crystal; symmetry; functional; result; expt.
monoclinic BaGe3Se4; #6; DFT-HSE06; "calculated least direct gap 1.02 eV; calculated band gap with spin-orbit coupling 0.99 eV"; -
trigonal MgMnO6Te; #149; DFT-HSE06; "calculated least direct gap 4.10 eV; calculated band gap with spin-orbit coupling 3.87 eV"; -
orthorhombic F2HK3; #71; DFT-r2SCAN; calculated least direct gap 5.20 eV; -
KMgNiCl6; C2; r²SCAN+U+rVV10; calculated least direct gap 0.50 eV; -
rhombohedral potassium barium fluoride (K4BaF6); #167; DFT-HSE06; "calculated least direct gap 7.46 eV; calculated band gap with spin-orbit coupling 7.42 eV"; -
ZnNiGeO4; Cmcm; r²SCAN+U; calculated least direct gap 2.63 eV; -
rhombohedral magnesium selenide; #166; DFT-HSE06; "calculated least direct gap 3.46 eV; calculated band gap with spin-orbit coupling 3.33 eV"; MgSe (zincblende, F-43m): band gap = 4.0 eV
Rb2AmTe3O12; R-3m; DFT-HSE06; calculated least direct gap 3.22 eV; -